Calculated properties

DFT (PBE) run on LaPdCd₄ (Cmcm) finished: calculated band gap = 0.00 eV
r2SCAN meta-GGA run on Li2WO4 (I-4) finished: calculated band gap = 5.40 eV; vs observed: Li2WO4 (R-3): optical gap = 3.5 eV (indirect allowed Tauc fit, UV-Vis Kubelka-Munk Tauc plot)
HSE06 hybrid DFT run on LiSrSF (P4/nmm) finished: calculated band gap = 4.68 eV
r2SCAN+rVV10 run on CsLa₂CuS₄ (C2/m) finished: calculated band gap = 1.92 eV
HSE06 hybrid DFT run on Na₂CoH₅ (P4/mmm) finished: calculated band gap = 2.71 eV
HSE06 hybrid DFT run on LiBi₃O₄Cl₂ (Amm2) finished: calculated band gap = 3.59 eV
r2SCANh run on CoOF (Pmn21) finished: calculated band gap = 2.29 eV
DFT-LDA run on EuIrGaSn (Cmc2₁) finished: calculated band gap = 0.00 eV